Calculations on randomly placed Ti atoms on Al sites in IrAl (Pm-3m) (11.8 per 100 lattice sites, or 24% of the Al sites) with DFT-PBEsol (remark: a cell changed shape, which a film might not allow) yield a typical nearest-neighbor distance d(Ti–Ti) of 3.01 Å, a typical dNN(Ti→Al) of 2.91 Å, a typical dNN(Ti→Ir) of 2.61 Å, a typical nearest-neighbor distance d(Al–Al) of 2.91 Å, a typical dNN(Al→Ir) of 2.60 Å and a typical nearest-neighbor distance d(Ir–Ir) of 2.91 Å.